Computed values

According to r2SCAN on HSE06 geometries, Sn on C's site next to a vacancy of C in C (Fd-3m) (charge 0, spin 1, about D3d symmetry) has a total net spin on carbon atoms of 2.00 electrons and a total net spin on tin atoms of 0.00 electrons.
According to binary-encounter-Bethe (BEB) theory on G0W0 levels//ωB97X-D3(BJ), gaseous HfCp(OMe) (name: (cyclopentadienyl)(methoxo)hafnium) (remark: not checked against measurements; spin-contaminated) has a total electron-impact ionization cross section at 8 eV of 1.18 Å², a total electron-impact ionization cross section at 10 eV of 2.48 Å², a total electron-impact ionization cross section at 12 eV of 4.14 Å², a total electron-impact ionization cross section at 15 eV of 6.76 Å², a total electron-impact ionization cross section at 20 eV of 11.5 Å² and a total electron-impact ionization cross section at 30 eV of 17.8 Å².
At the r2SCAN+rVV10 level, Pt(111) with a 0.25 ML sulfur adlayer (remark: the program warned about an electronic state; the added element's arrangement is assumed) shows a workfunction of 5.2 eV.
At the r2SCAN on HSE06 geometries level, Zn-site Rh in ZnO (charge +2, spin 1/2, about Cs symmetry, nucleus: Zn with 4 O at 1.94 to 2.06 Å, 3.42 Å from the atom with the most spin, mean of 2 alike) shows a CQ(⁶⁷Zn) of 21.7 MHz and a local spin population from Voronoi analysis of 0.006 electrons.
According to r2SCAN+rVV10, missing O atom near the interface of a GeO2 film on Ge(001) (0.6 Å into the amorphous GeO2 from interface 1, total charge 0, reaction: among the atoms of Ge-Ge + NH3, a step that breaks N-H and forms Ge-H) (remark: one path at one site in one model; a more direct path may be much lower; an end point may not be fully relaxed; not checked against measurements) has a reverse barrier of 0.34 eV.
At the rev-vdW-DF2 level, the band of the symmetric Cu-O stretch of O bonded to three Cu and Ru (2 modes per cell) at the reacting site after the step RuO4 → RuO3* + O* on bare Cu(111) surface (cell area 0.9 nm²) (remark: not checked against measurements; the product may have lower forms) shows an IR intensity per cell with the field normal to the surface of 2.1 km/mol.
At the RPBE//r2SCAN+rVV10 level, the etch step *GaF3 + HCl(g) → *GaF3-Cl + H (on 1 O), where Cl is shared with Ga (HCl splitting its H-Cl bond) on fluorine-terminated β-phase Ga2O3(010), terminal F 2.9 nm⁻², bridging F 8.7 nm⁻² (1.37 nm² surface cell) (remark: not checked against measurements; the surface is metastable, as it has a lower form) shows an activation energy from the adsorbed state of 1.41 eV and a ΔETS vs. isolated reactants of 1.39 eV.
At the HSE06 ΔSCF on r2SCAN geometries level, Be on B's site next to a vacancy of N in h-BN (P63/mmc) (at the measured lattice, charge +2, atom: N with 2 B at 1.39 to 1.44 Å and 1 Be at 1.57 Å, 1.6 Å from the defect) (remark: such values missed their lab check) shows a N 1s core-level shift relative to the perfect crystal of 0.21 eV.
At the HSE level, a (V_O + 2F) defect near the interface of HfO2 with the GaN(0001) substrate (GaN(0001)/a-HfO2, Ga face, interface 1, distance 0.8 Å into a-HfO2) (remark: one site in one model; includes a wider rearrangement of the stack; a lower structure may be missing; not checked against measurements) shows a binding energy relative to 2 free F atoms (positive if bound), Fermi level at the VBM of GaN of 6.49 eV and an E_bind (positive = bound) referenced to 2 F atoms in vacuum, EF = (E_VBM + E_CBM)/2 of GaN of 9.70 eV.
At the HSE06 ΔSCF on r2SCAN geometries level, an O atom (neighbours Zn at 1.92 Å (which has 4 O), Zn at 1.93 Å (4 O), In at 2.08 Å (5 O); 2.77 Å from the defect) at an O vacancy holding one H (charge -1; as H on metal; the missing O was bonded to 3 In and 1 Zn; nearest metals In at 2.0 Å, In at 2.1 Å, Zn at 2.4 Å, Zn at 3.2 Å and Zn at 3.2 Å) in amorphous In-Ga-Zn oxide (In:Ga:Zn = 2:1:3) (remark: not checked against measurements; a learned potential made the glass; it may ionize in a larger cell; metals trap two of the electrons, and in HSE06 such forms are almost never as stable as charge +1; includes a lasting rearrangement of the glass; without the cell's charged background, about 0.2 eV higher per unit of positive charge) shows a ΔBE(O 1s) relative to the O mean in the defect-free film of -1.18 eV.
According to r2SCAN+rVV10//rev-vdW-DF2, ZrF4* + SiI3* → ZrF3* + SiFI3* on Si-terminated ZrSi2(021), indexed in the c < a < b setting (remark: the same calculation in rev-vdW-DF2 missed its lab check; further bonds break past the saddle) has an activation energy relative to the separately adsorbed reactants of 1.01 eV.
According to r2SCAN+rVV10, a regular Al-O bond near the o-HfO2(100)/a-Al2O3 interface (1.1 Å into the amorphous Al2O3 from interface 1, total charge 0, reaction: Al-O + H2 → Al-H + H-O) (remark: one path at one site in one model; may include a change elsewhere in the stack; not checked against measurements) has an ETS − EIS of 0.67 eV, a reverse barrier of 0.44 eV and a ΔE = E_final − E_initial of 0.23 eV.
According to r²SCAN, Al on Ge's site next to Y on Ge's site in α-quartz GeO2 (P3121) (in its lowest form at each charge) (remark: not checked against measurements) has a minimum principal component of the elastic dipole tensor for q = 0 (positive = expansive) of -10.0 eV, a second-largest principal component of the elastic dipole tensor for charge state 0 (positive if the defect expands the lattice) of 7.2 eV and a largest eigenvalue of the defect force-dipole tensor at charge 0 (positive when the defect expands the lattice) of 12.0 eV.
According to r2SCAN+rVV10, a single Pd atom adsorbed on clean orthorhombic NiSi(010) (Pnma axes, b shortest) (remark: probably depends on the cell's size; the thin slab distorts; the surface is metastable, as it has a lower form) has a nearest Si neighbor distance in the transition-state geometry of the most favorable hop of 2.25 Å, a saddle-point height over the outermost atom of the clean surface, lowest-energy hopping path of 1.52 Å, a Bader charge in the transition state (TS) of the easiest hop of -0.72 e and a magnitude of the adatom's Hirshfeld magnetic moment (spin only) at the easiest hop's transition state of 0.00 μ_B.
According to rev-vdW-DF2//r2SCAN+rVV10, the removal of one surface atom as AuH(g) on gold (100) surface, bare before adsorption, with 17.8 × 10¹⁴ H atoms/cm² adsorbed (1.34 nm² surface cell) (remark: not checked against measurements; a rebuilt layer, which a real surface needn't reach; an upper bound) has an energy of removal at the most favourable site found, using surface ligands where any are needed of 2.35 eV.
According to scalar-relativistic CCSD(T), an isolated pair of neutral Os and Ir atoms (lowest electronic state found, relative to the separate atoms) (remark: not checked against measurements; lacks spin-orbit coupling, which matters here; less sure, as one determinant describes the pair poorly) has an interatomic potential at 2 Å of -2.664 eV.
According to r²SCAN, an In atom (bonded to 5 O; 2.07 Å from the defect) at an O vacancy (charge +2; the missing O was bonded to 2 In, 1 Ga and 1 Zn; nearest metals In at 2.1 Å, Ga at 2.2 Å, In at 2.3 Å, Zn at 2.6 Å and In at 3.2 Å) in In-Ga-Zn oxide (amorphous, 2:3:1 metal atomic ratio) (remark: such values missed their lab check, which had only other elements; a learned potential made the glass) has a ¹¹⁵In quadrupolar coupling constant C_Q of -206 MHz and an electric-field-gradient (EFG) asymmetry η of 0.72.
According to harmonic transition-state theory on RPBE//rev-vdW-DF2, hydrogen loss from adsorbed N2H4 (N2H4* → NH2NH* + H*) on the Ru(0001) slab carrying 1.9 preadsorbed C5H4Me groups per nm² (surface cell area 1.59 nm²) (remark: any barrier to entering the layer is left out) has a log10 of the reactive sticking coefficient at 300 °C, neglecting site blocking by the layer of -7.2.
According to r2SCAN+rVV10, RuCp2 adsorbed on bare α-Al2O3(1-102) (0.82 intact molecules per nm²) (remark: not checked against measurements) has an E_ads (negative for stable adsorption) of -0.80 eV.
According to harmonic transition-state theory on r2SCAN+rVV10//rev-vdW-DF2, the reaction Rh(EtCp)(cod)* → Rh(cod)* + (EtCp)* on Rh(111) precovered with 7.6 O per nm² (1.57 nm² cell, cod: 1,5-cyclooctadiene) (remark: the same calculation in rev-vdW-DF2 missed its lab check on clean surfaces' barriers; the layer has a lower arrangement that the search missed; the layer rearranges into a higher form than its reference, and a lower one may exist; the search may have missed a lower arrangement of the layer; any barrier to entering the layer is left out; the saddle is mainly another motion than the bond's breaking; the slab's lower magnetic state isn't used; may be too fast, as any rise to the separated fragments isn't counted) has a log10 of the reactive sticking coefficient at 300 °C, neglecting site blocking by the layer of -0.6.
According to dielectric-dependent r2SCAN hybrid on r2SCAN geometries, Au on Si's site at the 90° Shockley partial in Si (Fd-3m) (Burgers vector 1/6⟨112⟩, line along ⟨110⟩, glide plane (111), core structure: glide set, with the single-period reconstruction, one defect per 15.4 Å of line) (remark: the same calculation in r2SCAN missed its lab check; may be wrong, to judge by measurements) has an Eb to the dislocation (q = 0, Eb > 0 attractive) of 1.52 eV.
At the r²SCAN level, B on Si's site next to Mg on Si's site in 4H-SiC (P63mc) (on the quasi-cubic site of Si and the quasi-cubic site of Si, net spin 2 μB at charge +1 and 3 μB at charge 0) (remark: the spin is unsure; a lower electronic state was found; one charge would lose its carrier to a band; from an extrapolated curve; such barriers missed their lab check, and real ones can be far lower) shows a Marcus barrier for valence-band hole capture by the 0 charge state of 0.11 eV.
According to HSE06+D3(BJ), an extra hydrogen atom in an interstitial position near the boundary between HfO2 (amorphous) and WS2 (monolayer) (4.3 Å deep in the a-HfO2 layer measured from interface 1, with bonds to 1 Hf and 1 O when charged +1, and to 2 Hf when charged -1) (remark: one site in one model; a metastable level; its depth differs with its charge; this method missed its lab check; includes rebonding) has a mass-weighted displacement ΔQ between charge states 0 and -1 of 8.6 amu^½ Å.
At the r²SCAN level, a Ga atom (bonded to 5 O at 1.85 to 2.30 Å) in amorphous In-Ga-O with In:Ga = 1:5 (sample 6, generated by quenching, no defect introduced) (remark: such values missed their lab check; a learned potential made the glass; the sign means little, as η is near 1) shows a ⁷¹Ga quadrupole coupling constant (C_Q) of -10.1 MHz and an electric-field-gradient (EFG) asymmetry η of 0.96.